Simulation summary

Crystal, System, Functional, Remark, Activation energy for molecular desorption from the Arrhenius equation at 250 °C [eV], log10 of the rate constant for non-dissociative desorption in s⁻¹ at 150 °C, log10 of the rate constant for non-dissociative desorption in s⁻¹ at 250 °C, log10 of the rate constant for non-dissociative desorption in s⁻¹ at 350 °C
F-terminated amorphous HfO2 (6.7 F nm⁻²), "HfCl4 adsorbed on a full inhibitor layer of aniline (bound by aniline → aniline*; 3.3 per nm²), less one molecule per cell,, 1.19 nm² cell", transition-state theory on rev-vdW-DF2//r2SCAN+rVV10, not checked against measurements; it binds more strongly between the inhibitors; one patch of a glass that a learned potential made; the slab has a lower form; with estimated vibrations, 0.95, 6.6, 8.7, 10.2